Calculated properties

* amorphous phase of In-Ga-Zn-O with 5:1:3 cation stoichiometry, Zn atom (bonded to 6 O at 1.98 to 2.43 Å), sample 1, generated by quenching, no defect introduced: LAK on r2SCAN geometries (remark: such values missed their lab check; a learned potential made the glass) C_Q (e²qQ/h) of ⁶⁷Zn -7.1 MHz